According to HSE06 ΔSCF on r²SCAN+rVV10 geometries, a C atom (in C2H5; bonded to 2 H and C, and to Zr of the surface; C-C 1.53 Å, C-surface Zr 2.39 Å) of the adsorbed product of the step ZnEt* → Zn* + Et* (earlier: ZnEt2 dissociates at its bond to Et) on bare monoclinic ZrO2(-111) (coverage 0.75 per nm²) (remark: its lab check passed, but had no case like this; the product may have lower forms) has a C 1s BE (vs. E_vac of the adsorbate-free surface, one-point calibration to experiment) of 288.17 eV. At the harmonic transition-state theory on rev-vdW-DF2 level, the reaction Ru(acac)2(CO)2* + H* → Ru(acac)(CO)2* + Hacac* on Ru(10-15) (Hacac: acetylacetone (enol), acac: acetylacetonate) (remark: this method missed its lab check on barriers; a lower path, on which other bonds change too, may exist; the barrier may be far too high, as the path may not begin at the reactant's lowest pose; only an estimate, as no saddle converged) shows a log10 of the forward rate coefficient in s⁻¹ per surface site at 200 °C, for unit coverages of the reactants of 7.7, a log10 of the forward rate coefficient in s⁻¹ per surface site at 300 °C, for unit coverages of the reactants of 8.9 and a log10 of the forward rate coefficient in s⁻¹ per surface site at 400 °C, for unit coverages of the reactants of 9.8. According to RPBE//r²SCAN+rVV10, the removal of one surface atom as GeH3(g) on Si0.5Ge0.5(100)-(2×1) with one H per dimer atom, at an adsorbed HCl amount of 4.9 nm⁻² (A = 1.23 nm² per surface cell) (remark: not checked against measurements; a rebuilt layer, which a real surface needn't reach; an upper bound; one random arrangement of the alloy) has an energy of removal at the most favourable site found, using surface ligands where any are needed of 1.95 eV. At the ωB97M-V//ωB97X-D3(BJ) level, the gas-phase dissociative ionization e⁻ + Fe(cod) → Fe + cod⁺ + 2 e⁻ (cod: 1,5-cyclooctadiene) (remark: not checked against measurements; spin-contaminated) shows a 0 K thermochemical threshold energy of 9.19 eV. At the HSE level, the Hf-vacancy pair (HfIn–VGa) in InGaZnO4 in P2/m (with an ordered cation distribution, In sublattice site surrounded by 6 O at 2.19 Å on average, net spin moment 1 μB when the charge is +1 and 2 μB when it is 0, in a metastable geometry when it is +1) (remark: may be a broken-symmetry spin state; one charge is never the lowest (negative U); from an extrapolated curve; such barriers missed their lab check, and real ones can be far lower) shows a hole capture barrier E_b (classical, CCD, initial charge state q = 0) of 0.06 eV and a Marcus barrier for valence-band hole capture by the 0 charge state of 0.07 eV. At the r²SCAN level, an ordered alloy with tin at a site fraction x = 1/16 on the tungsten sublattice of W in Im-3m (W15Sn cell in Pm-3m, no net charge, uniaxial-stress tension in [100], other stress components zero) shows a spacing of the W-W neighbours stretched most by the load at 0% strain in tension of 3.237 Å, a spacing of the W-W neighbours stretched most by the load at 1% strain in tension of 3.272 Å, a spacing of the W-W neighbours stretched most by the load at 2.5% strain in tension of 3.326 Å, a spacing of the W-W neighbours stretched most by the load at 5% strain in tension of 3.417 Å, a spacing of the W-W neighbours stretched most by the load at 7.5% strain in tension of 3.510 Å and a spacing of the W-W neighbours stretched most by the load at 10% strain in tension of 3.607 Å. At the harmonic transition-state theory on r²SCAN+rVV10//rev-vdW-DF2 level, the reaction Ir(MeCp)(cod)* → Ir(cyclo[CCH2CH2CHCHCH2CH2CH])(MeCp)* + H* on Ir(111) precovered with 5.0 O per nm² (1.61 nm² cell, cod: 1,5-cyclooctadiene) (remark: the same calculation in rev-vdW-DF2 missed its lab check on clean surfaces' barriers; an adsorbate's ring lies on the surface, and has nearly left its metal) shows a common logarithm of the rate constant of the back reaction in s⁻¹ per site, at 300 °C and unit coverages of -10.5. At the HSE level, a Pd interstitial defect (Pd_i) in rhombohedral Bi2Te3 (Δμ_i = 0 for all elements, relative to the elemental phases) (remark: a lower state may be missing; a hybrid suits this metal reservoir poorly; not checked against measurements) shows a ΔH_f (E_F = E_VBM + E_g/2) of -0.15 eV, a most stable charge state with the Fermi level at midgap of 0.00 e and an energy of formation for net charge 0 with the electron chemical potential at the VBM of -0.15 eV. At the transition-state theory on RPBE//r²SCAN+rVV10 level, the reaction O-H* + O-P(NMe2)2* → (O)2P(NMe2)* + HNMe2 (later ligand exchange; following O-H* + P(NMe2)3 → O-P(NMe2)2* + HNMe2; the grafted P is bonded to one O of the surface) on amorphous SiO2 with 4.1 OH per nm² (1.45 nm² cell) (remark: r2SCAN+rVV10 missed its lab check on barriers; a lower path may exist; one patch of a glass that a learned potential made) shows a log₁₀[k(100 °C)/s⁻¹] for the barrier-crossing step of 0.4, a log₁₀[k(200 °C)/s⁻¹] for the barrier-crossing step of 3.3, a log₁₀[k(300 °C)/s⁻¹] for the barrier-crossing step of 5.1 and a log₁₀[k(400 °C)/s⁻¹] for the barrier-crossing step of 6.4. According to HSE06 ΔSCF on r²SCAN geometries, the Ga-Ti pair (GaSi–TiSi) in 4H-SiC in P63mc (4H polytype, charge -1, on the Si site with 4 C at 1.89 to 1.90 Å and the Si site with 4 C at 1.88 to 1.89 Å, atom: Ti with 4 C at 1.97 to 2.02 Å, part of the defect) (remark: such values missed their lab check, which had only other elements) has a Ti 2p core-level shift with respect to Ti_Si in the 0 charge state of -0.55 eV. According to a mean-field microkinetic model on rev-vdW-DF2 (worse than guessing on published processes), thermal ALD of Cu on Cu(111) from Cu(hfac)2, then H2 (doses: 10 Pa for 2 s then 100 Pa for 10 s, with 5 s purges, hfac: hexafluoroacetylacetonate) (remark: this model missed its lab check; the precursor already loosens a ligand as it lands; the model has no sink for the precursor's carbon, so any that stays limits growth; self-limited growth, with solid C favoured; not yet steady) has a net GPC (Cu, 200 °C) of 0.47 atoms/nm². According to B3LYP-D4/C-PCM, the transition state in the aqueous cleavage of the Si-Ge bond of SiH3-GeH3 (a cluster model of SiGe) by HF with H3O⁺ (3 further explicit waters, etchant at 1 mol/L, its parts already together, direct path with no adduct; at this point: Si-F forms, Si-Ge breaks and 3 H transfers) has an interatomic distance r(Si-Ge) for the bond to the departing group of 2.819 Å, a magnitude of the imaginary vibrational frequency of 102 cm-1, a forming Si–F bond distance of 1.737 Å and a forming bond–leaving group bond angle of 171 deg. According to harmonic transition-state theory on rev-vdW-DF2, MoN(PF3)2* → MoN(PF3)* + PF3* on the Mo/N-terminated β-Mo2N(001) surface (remark: this method missed its lab check on barriers; a ligand is bound by another atom than usual; the barrier may be too low, as DFT didn't follow the whole path; an earlier saddle may be higher) has a common logarithm of the rate constant of the back reaction in s⁻¹ per site, at 300 °C and unit coverages of 4.6. According to r²SCAN, P21/c ZrO2 with 3.12% of the cations replaced by Si and 3.12% by Sn (unstressed, disorder represented by a single Zr30SiSnO64 quasirandom cell) (remark: not checked against measurements) has an energy referenced to the polar Pca21 structure of -47.3 meV per formula unit. According to r²SCAN, the Si-Te pair (SiAs–TeAs) in ZB GaAs (charge 0, Cs symmetry, local vibrational mode: the 2nd highest of 3) has a harmonic frequency ω of 398 cm-1, a harmonic vibrational frequency (64-site supercell, single k-point) of 403 cm-1 and a wavenumber ν̃ in the harmonic approximation (Si-30 replacing Si-28 on the defect's Si site) of 388 cm-1. At the r²SCAN+rVV10 with HSE06 band edges level, interstitial B in GaAlSb2 in P-4m2 (an ordered alloy) (remark: a lower state may be missing; a further charge may be stable) shows a q_min (lowest stable charge state) of -1 e.